| compound | system | theory | remark | result |
|---|---|---|---|---|
| 180° domain wall on (21-30) in wurtzite-type AlN containing a N vacancy | kinked IDB*, kink spacing 2½ cells, migrating by kink motion, charge state +3, one defect per 82 Å² of wall | LDA on r2SCAN+rVV10 geometries | not checked against measurements; one structure has almost no gap; uncorrected for its images' field, which can attract the wall | barrier for the wall to step through the defect (easier direction) 0.497 eV; barrier for the wall to step through the defect (harder direction) 0.504 eV; highest overall climb for the wall to pass the defect (easier direction) 1.497 eV; highest overall climb for the wall to pass the defect (harder direction) 1.955 eV |
| Y-for-Al substitution at the (10-10) 180° domain wall of wurtzite-structure AlN | zigzag IDB* held planar during migration, +4% biaxial strain normal to the polar axis, one defect in charge state 0 per 94 Å² of boundary | r2SCAN+rVV10 | not checked against measurements | barrier for the wall to step through the defect (easier direction) 1.978 eV; barrier for the wall to step through the defect (harder direction) 2.202 eV; highest overall climb for the wall to pass the defect (easier direction) 2.202 eV; highest overall climb for the wall to pass the defect (harder direction) 2.211 eV; barrier for the same area of wall without the defect 2.007 eV |